First-principles data

formula & symmetry & case & method & remark & result \\
\hline
SnAuNiSb & P3m1, no. 156 & (11$\bar{2}$0) facet, 4.1 Å thick film & MACE-MPA-0 (machine-learned potential) & - & surface energy σ 0.60 J/m² \\
Al$_{2}$GdSi$_{2}$ & P$\bar{3}$m1, no. 164 & (11$\bar{2}$0) facet, 8.3 Å thick film & r2SCAN+SOC & - & density of states N(E) averaged over approximately E$_{F}$ ± 0.2 eV 0.382 states/eV per atom; largest atomic spin magnetic moment 6.951 Bohr magnetons; max. abs. orbital moment on a single atom 0.017 Bohr magnetons \\
cubic Laves phase Cr$_{2}$Nb & - & Sc substituting for Nb (Sc$_{\mathrm{Nb}}$), site fraction 1/8 & TM & - & density of states N(E) averaged over approximately E$_{F}$ ± 0.4 eV 0.921 states/eV per atom \\
In$_{2}$Zr & - & slab model of the (001) surface, ~14 Å thick & HISS & - & work function 3.90 eV \\
AuRbS$_{2}$ & P4/mbm, no. 127 & (1 0 1) facet, 14.5 Å thick film & optB88-vdW & - & ionisation energy 4.55 eV \\
FeYGe$_{2}$ & R$\bar{3}$m, no. 166 & (11$\bar{2}$0) facet, 6.0 Å thick film & DFT (PBEsol) & not the ground state & density of states N(E) averaged over approximately E$_{F}$ ± 0.2 eV 0.898 states/eV per atom; spin polarisation near the Fermi level -41.49 %; largest atomic spin magnetic moment 2.097 Bohr magnetons \\
Sr4Zn3Si & Pmm2 & neutral H interstitial, 32-atom cell & r2SCAN+rVV10 & - & density of states N(E) averaged over approximately E$_{F}$ ± 0.4 eV 0.644 states/eV per atom \\
MgCs$_{2}$I$_{4}$ & I4/mmm, no. 139 & (1 0 0) facet, 8.7 Å thick film & DFT (PBEsol) & - & ionisation energy 5.07 eV \\